Formula  Space group  Case  Functional  Remark  Result
cubic Co3Cr(111)  Pm-3m  6.0 Å thick layer  GGA-PBEsol  doubtful  mean distance to the nearest neighbour 2.404 Å; distance between the film's outermost nuclei 3.947 Å; shortest distance between two atoms 2.396 Å
orthorhombic CoV5(010)  Cmmm  18.3 Å thick layer  r2SCAN meta-GGA  -  mean distance to the nearest neighbour 2.478 Å; distance between the film's outermost nuclei 16.29 Å; shortest distance between two atoms 2.416 Å
orthorhombic CoAgF4(010)  Cmmm  10.9 Å thick layer  HSE06 hybrid DFT  not the ground state  mean distance to the nearest neighbour 1.986 Å; distance between the film's outermost nuclei 10.03 Å; shortest distance between two atoms 1.812 Å
tetragonal Y2Mg(110)  P4/mmm  10.3 Å thick layer  r2SCAN meta-GGA  -  mean distance to the nearest neighbour 3.271 Å; distance between the film's outermost nuclei 7.974 Å; shortest distance between two atoms 3.225 Å
tetragonal Au6PdMg(100)  I4/mmm  6.0 Å thick layer  r2SCAN meta-GGA  -  mean distance to the nearest neighbour 2.823 Å; distance between the film's outermost nuclei 4.044 Å; shortest distance between two atoms 2.782 Å
orthorhombic PtSbSe(010)  Pmn2_1  15.5 Å thick layer  r2SCAN meta-GGA  -  mean distance to the nearest neighbour 2.560 Å; distance between the film's outermost nuclei 14.99 Å; shortest distance between two atoms 2.419 Å
tetragonal Cu4Pt5Mo(110)  P4/mmm  5.8 Å thick layer  r2SCAN meta-GGA  -  mean distance to the nearest neighbour 2.617 Å; distance between the film's outermost nuclei 3.971 Å; shortest distance between two atoms 2.583 Å
trigonal Y2Cs2S3Te(11-20)  P3m1  8.3 Å thick layer  HSE06 hybrid DFT  -  mean distance to the nearest neighbour 2.854 Å; distance between the film's outermost nuclei 7.798 Å; shortest distance between two atoms 2.573 Å
monoclinic Co2Ir(001)  C2/m  11.6 Å thick layer  r2SCAN meta-GGA  -  mean distance to the nearest neighbour 2.483 Å; distance between the film's outermost nuclei 10.04 Å; shortest distance between two atoms 2.453 Å
hexagonal Fe3As(0001)  P6_3/mmc  6.3 Å thick layer  r2SCAN meta-GGA  -  mean distance to the nearest neighbour 2.564 Å; distance between the film's outermost nuclei 4.735 Å; shortest distance between two atoms 2.509 Å
rhombohedral Al3InN4(11-20)  R3m  4.8 Å thick layer  HSE06 hybrid DFT  -  mean distance to the nearest neighbour 1.851 Å; distance between the film's outermost nuclei 3.667 Å; shortest distance between two atoms 1.780 Å
rhombohedral NiCo2Fe(11-20)  R3m  7.4 Å thick layer  GGA-PBEsol  -  mean distance to the nearest neighbour 2.365 Å; distance between the film's outermost nuclei 6.155 Å; shortest distance between two atoms 2.321 Å
hexagonal MnFrBr3(10-10)  P6_3/mmc  6.6 Å thick layer  HSE06 hybrid DFT  not the ground state  mean distance to the nearest neighbour 2.899 Å; distance between the film's outermost nuclei 4.183 Å; shortest distance between two atoms 2.668 Å
tetragonal CdBeO2(110)  I-42d  6.5 Å thick layer  HSE06 hybrid DFT  -  mean distance to the nearest neighbour 1.718 Å; distance between the film's outermost nuclei 5.394 Å; shortest distance between two atoms 1.532 Å
rhombohedral ZnCo3(10-10)  R-3m  5.8 Å thick layer  GGA-PBEsol  -  mean distance to the nearest neighbour 2.384 Å; distance between the film's outermost nuclei 4.919 Å; shortest distance between two atoms 2.305 Å
RhCoCuAl3  Amm2  (010) surface, 6.2 Å film  r2SCAN meta-GGA  -  mean distance to the nearest neighbour 2.464 Å; distance between the film's outermost nuclei 4.613 Å; shortest distance between two atoms 2.390 Å
monoclinic Bi2AgSe3Cl(010)  P2_1/m  10.2 Å thick layer  GGA-PBEsol  -  mean distance to the nearest neighbour 2.647 Å; distance between the film's outermost nuclei 9.381 Å; shortest distance between two atoms 2.488 Å
Sr5Si4  C2/m  (010) surface, 7.2 Å film  r2SCAN meta-GGA  -  mean distance to the nearest neighbour 2.875 Å; distance between the film's outermost nuclei 5.303 Å; shortest distance between two atoms 2.338 Å
hexagonal GaPtSr(11-20)  P-6m2  8.6 Å thick layer  r2SCAN meta-GGA  -  mean distance to the nearest neighbour 2.680 Å; distance between the film's outermost nuclei 6.624 Å; shortest distance between two atoms 2.412 Å
rhombohedral Al2Nb2Ti3(0001)  R-3m  20.0 Å thick layer  r2SCAN meta-GGA  -  mean distance to the nearest neighbour 2.653 Å; distance between the film's outermost nuclei 18.64 Å; shortest distance between two atoms 2.543 Å
tetragonal MnMoSc2(110)  P4mm  4.3 Å thick layer  r2SCAN meta-GGA  -  mean distance to the nearest neighbour 2.502 Å; distance between the film's outermost nuclei 2.319 Å; shortest distance between two atoms 2.207 Å
Ga2PdSc3  -  (101) film, ≈9-Å-thick layer, film plane {310} in the underlying cubic frame, outermost Ga exchanged for Al  GGA-PBEsol  -  mean distance to the nearest neighbour 2.781 Å; height between the outermost atoms 8.338 Å; distance from a replaced site to the nearest atom of the rest of the film 2.869 Å
rhombohedral CuZr4C2N(11-20)  R-3m  8.2 Å thick layer  r2SCAN meta-GGA  -  mean distance to the nearest neighbour 2.254 Å; distance between the film's outermost nuclei 6.668 Å; shortest distance between two atoms 2.125 Å
tetragonal Pd2Zr3Hf(110)  P4mm  4.7 Å thick layer  r2SCAN meta-GGA  -  mean distance to the nearest neighbour 2.706 Å; distance between the film's outermost nuclei 2.644 Å; shortest distance between two atoms 2.650 Å